Computed values

NbSe2–monolayer PtTe2 interface by r²SCAN+rVV10 with HSE06 band edges (remark: this method failed a lab check: a barrier's change between two contacts, against spectra) → electron barrier 0.972 eV, hole barrier -0.321 eV
Nb(100)–monolayer InSe interface by r²SCAN+rVV10 with HSE06 band edges (remark: the sheet didn't stay whole; this method failed a lab check: a barrier's change between two contacts, against spectra) → electron barrier 0.935 eV, hole barrier 1.48 eV
monolayer ZrS2 on HfTe2 by r²SCAN+rVV10 with HSE06 band edges (remark: this method failed a lab check: a barrier's change between two contacts, against spectra) → electron barrier 0.266 eV, hole barrier 1.72 eV
hexagonal NbSe2(0001)/polar orthorhombic ZrO2(110) by r²SCAN+rVV10 with HSE06 band edges (remark: this method failed a lab check: a barrier's change between two metals on one substrate) → electron barrier 4.05 eV, hole barrier 1.46 eV
monolayer SnS2 on Ru(0001) by r²SCAN+rVV10 with HSE06 band edges (remark: the sheet didn't stay whole; this method failed a lab check: a barrier's change between two contacts, against spectra) → electron barrier 0.891 eV, hole barrier 1.57 eV
trigonal NiTe2(0001)/hexagonal AcCl3(10-10) by r²SCAN+rVV10 with HSE06 band edges (remark: this method failed a lab check: a barrier's change between two metals on one substrate) → electron barrier 2.48 eV, hole barrier 3.80 eV
α-Ta(110)/β-BeO2H2(101), coincidence cell 2 by r²SCAN+rVV10 with HSE06 band edges (remark: this method failed a lab check: a barrier's change between two metals on one substrate) → electron barrier 2.53 eV, hole barrier 5.07 eV
Pm-3m LaZn(110) on F-43m GaSb(110) by r²SCAN+rVV10 with HSE06 band edges (remark: this method failed a lab check: a barrier's change between two metals on one substrate) → electron barrier 0.302 eV, hole barrier 0.313 eV